Simulation summary

CsNa6Au2 (P4/mmm, #123) was studied in r2SCAN+rVV10, where its net magnetization equals 0.00 Bohr magnetons per atom.
Gd3Pt (Pnma) was studied in r2SCAN meta-GGA (remark: the magnetic order is undecided), where its net magnetization equals 5.95 Bohr magnetons per atom.
Th3Sb4 (I-43d, #220) was studied in r2SCAN+rVV10, where its net magnetization equals 0.00 Bohr magnetons per atom.
TiIr3Al2 (P4/mmm, #123) was studied in r2SCAN meta-GGA, where its net magnetization equals 0.00 Bohr magnetons per atom.
metaarsenic acid (P21/c, #14) was studied in HSE06 hybrid DFT, where its net magnetization equals 0.00 Bohr magnetons per atom.
Within r2SCAN meta-GGA, Hg5SeS4 (R3m) is found to have a net magnetization of 0.00 Bohr magnetons per atom.
Within r2SCAN meta-GGA, Pt9Ag17Si (R3m, #160) is found to have a net magnetization of 0.00 Bohr magnetons per atom.
NaGaTe2 (I-42d, #122) was studied in r2SCAN meta-GGA, where its net magnetization equals 0.00 Bohr magnetons per atom.